First-principles data

LDA run on Hf2ZrS2Se4, free-standing 2D crystal, in-plane uniaxial ε = +2.25%, ⊥ shortest lattice translation, other dimensions kept constant (remark: doubtful) finished: ionization potential = 5.97 eV
WC run on Hf2TiS5Se, free-standing 2D crystal, lattice parameters set to Hf2ZrS5Se values finished: ionization potential = 6.14 eV
HSE06 run on Bi2ScSbSe2Te4, free-standing 2D crystal, biaxial strain ε_∥ = +1.5% (remark: doubtful) finished: ionization potential = 5.89 eV
LDA run on InTe, free-standing 2D crystal finished: ionization potential = 5.21 eV
HSE06@PBE run on GaSe, free-standing 2D crystal, biaxial strain ε_∥ = +0.8% finished: ionization potential = 6.28 eV
PBEsol run on Mo3S4Te2, free-standing 2D crystal, uniaxially strained by +1.6% along a shortest lattice vector, transverse dimensions unchanged (remark: doubtful) finished: ionization potential = 4.85 eV
LDA run on GaSbSTe2, free-standing 2D crystal (remark: doubtful) finished: ionization potential = 5.82 eV
PBE run on Ge2SSe, free-standing 2D crystal, biaxial strain ε_∥ = +1% (remark: doubtful) finished: ionization potential = 4.52 eV
PBEsol run on GeSe, free-standing 2D crystal, uniaxial strain ε_xx = +4.8%, x ∥ shortest lattice vector (remark: doubtful: the k-points may have missed a band edge, or a crossing of bands) finished: ionization potential = 4.37 eV
PBE run on GeS, sheet, +0.5% biaxial strain in its plane finished: ionization potential = 5.12 eV
PBEsol run on Sn2BiNbO6, free-standing 2D crystal, biaxial strain ε_∥ = +0.8% finished: ionization potential = 5.53 eV
PBE run on Ge2SbScSe5, free-standing 2D crystal, biaxial strain ε_∥ = +2% (remark: doubtful) finished: ionization potential = 5.05 eV
HSE06@PBE run on WSeTe, free-standing 2D crystal, biaxial strain ε_∥ = -2.4% finished: ionization potential = 4.88 eV
PBEsol run on ZrPtSe4, free-standing 2D crystal finished: ionization potential = 5.00 eV
WC run on CuTe2Cl, free-standing 2D crystal, biaxial strain ε_∥ = +1.2% finished: ionization potential = 5.07 eV
HSE06 run on PbO, free-standing 2D crystal finished: ionization potential = 5.14 eV